cubic Y2O3 (Ia-3, #206), Bi(Y) defect, charge -1, spin 1/2, on the Y site with 6 O at a mean 2.28 Å, about C3 symmetry, nucleus: O with 4 Y at 2.25 to 2.31 Å, 3.96 Å from the atom with the most spin, mean of 3 alike by HSE06 (remark: this charge is never the stable one) → integrated p spin density inside the atomic PAW sphere 0.009 electrons
rutile GeO2 (P4_2/mnm, #136), V(O)-V(O) associate, charge +1, spin 1/2, about C2h symmetry, nucleus: O with 3 Ge at 1.86 to 1.97 Å, 1.97 Å from the atom with the most spin, mean of 4 alike by HSE06 → integrated p spin density inside the atomic PAW sphere 0.034 electrons
wurtzite AlN (P63mc), Ga on Al's site next to Y on Al's site, charge +1, spin 1/2, about C1 symmetry, nucleus: N with 3 Al at 1.88 to 1.90 Å and 1 Ga at 1.90 Å, 2.85 Å from the atom with the most spin by HSE06 → integrated p spin density inside the atomic PAW sphere 0.056 electrons
baddeleyite-type HfO2, Ta(Hf)-Zr(Hf) associate, charge -1, spin 1, about C1 symmetry, nucleus: O with 1 Zr at 2.15 Å, 2 Hf at 2.15 to 2.23 Å and 1 Ta at 2.20 Å, 2.2 Å from the atom with the most spin by HSE06 → integrated p spin density inside the atomic PAW sphere 0.013 electrons
monoclinic ZrO2 (P2_1/c, #14), Ta(Zr)-Y(Zr) associate, charge +1, spin 1/2, about C1 symmetry, nucleus: O with 3 Zr at 2.03 to 2.18 Å, 2.77 Å from the atom with the most spin by HSE06 → integrated p spin density inside the atomic PAW sphere 0.050 electrons
α-Al2O3 (R-3c), Tc on Al's site, charge +3, spin 1/2, about C1 symmetry, nucleus: O with 3 Al at 1.92 to 2.10 Å and 1 Tc at 1.97 Å, 1.97 Å from the atom with the most spin by HSE06 → integrated p spin density inside the atomic PAW sphere 0.032 electrons
MgO (Fm-3m), Os on Mg's site, charge +3, spin 3/2, about Oh symmetry, nucleus: O with 1 Os at 1.96 Å and 5 Mg at 2.17 to 2.33 Å, 1.96 Å from the atom with the most spin, mean of 6 alike by HSE06 → integrated p spin density inside the atomic PAW sphere 0.096 electrons
alpha-GaN, As(N)-Fe(Ga) associate, charge 0, spin 5/2, about C3v symmetry, nucleus: N with 3 Ga at 1.94 Å and 1 Fe at 1.95 Å, 1.95 Å from the atom with the most spin, mean of 3 alike by HSE06 → integrated p spin density inside the atomic PAW sphere 0.098 electrons
ordered Hf0.5Zr0.5O2 (Pc, #7), Mg(Hf)-H(i) associate, polar orthorhombic phase, Hf and Zr in alternate (001) planes, charge 0, spin 1/2, about C1 symmetry, nucleus: O with 1 Hf at 2.00 Å, 1 Zr at 2.10 Å and 1 Mg at 2.13 Å, 2.65 Å from the atom with the most spin by HSE06 (remark: this charge is never the stable one) → integrated p spin density inside the atomic PAW sphere 0.039 electrons
quartz (SiO2) (P3_221, #154), Hf(Si)-S(O) associate, charge +1, spin 1/2, about C1 symmetry, nucleus: O with 1 Si at 1.61 Å and 1 Hf at 1.89 Å, 2.9 Å from the atom with the most spin by HSE06 → integrated p spin density inside the atomic PAW sphere 0.013 electrons
β-Ga2O3, Ca(Ga)-Ga(i) associate, charge +1, spin 1/2, on the Ga site with 6 O at a mean 2.00 Å, about C1 symmetry, nucleus: O with 4 Ga at 1.89 to 2.11 Å, 1.89 Å from the atom with the most spin by HSE06 (remark: this charge is never the stable one) → integrated p spin density inside the atomic PAW sphere 0.047 electrons
cubic BN, C(B)-S(N) associate, charge +1, spin 1/2, about C3v symmetry, nucleus: N with 1 C at 1.46 Å and 3 B at 1.56 to 1.61 Å, 1.46 Å from the atom with the most spin, mean of 3 alike by HSE06 → integrated p spin density inside the atomic PAW sphere -0.012 electrons